DFT results

According to RPBE, a Ga dangling bond (backed by two As and one O) near the interface of Al2O3 on Ga-terminated GaAs(001) (0.8 Å into the GaAs from interface 1, the upper cation-terminated (001) face of GaAs against Al2O3, total charge 0, reaction: Ga• + H2 → Ga-H + H) (remark: one path at one site in one model; the released atom ends up bonded, not free; the H2 is bound to the site; not checked against measurements) has an activation barrier in the forward direction of 0.70 eV, a reverse activation energy of 0.59 eV and a reaction energy ΔE$_r$ (E$_{FS}$ − E$_{IS}$) of 0.11 eV. According to harmonic transition-state theory on rev-vdW-DF2, the reaction RuCp2* + O* → Ru(Cp)* + cyclo[CH(O)CHCHCHCH]* on Ru(10-11) (remark: this method missed its lab check on barriers; the path may rise further; only an estimate, as no saddle converged) has a common logarithm of the rate constant of the forward reaction in s⁻¹ per site, at 200 °C and unit coverages of 0.1, a common logarithm of the rate constant of the forward reaction in s⁻¹ per site, at 300 °C and unit coverages of 2.2, a common logarithm of the rate constant of the forward reaction in s⁻¹ per site, at 400 °C and unit coverages of 3.7 and a log10 of the site-normalized backward rate constant in s⁻¹ at unit coverages, 300 °C of -12.8. According to r2SCAN meta-GGA, an O atom (bonded to 2 In and 2 Zn at 1.95 to 2.50 Å) in InGaZnO$_4$ (amorphous, quench rate = 270 K/ps) (quenched, defect-free, sample ID 8) (remark: such values missed their lab check; a learned potential made the glass) has a ¹⁷O quadrupole coupling C_Q (eQV_zz/h) of 2.16 MHz and an asymmetry η$_Q$ of the quadrupole coupling tensor of 0.50. According to HSE06-D3(BJ)//r2SCAN+rVV10 with a CCSD(T) cluster correction, the etch step (*O)2SiF2 + CF2(g) → (*O)SiF2-CF2-*O (CF2 inserting into the Si-O back bond) on a-SiO$_2$ (4.1 F/nm²) (site with one Si initially coordinated to two F (1.56, 1.58 Å) and two O (1.60, 1.61 Å), cleavage of its 1.61 Å bond, 1.45 nm² surface cell) (remark: not checked against measurements; one patch of a glass that a learned potential made; one site of one small amorphous model; the surface is metastable, as it has a lower form) has an adsorption energy of the pre-reaction complex (negative if exothermic) of -0.19 eV and a product energy relative to the separated reactants of -0.37 eV.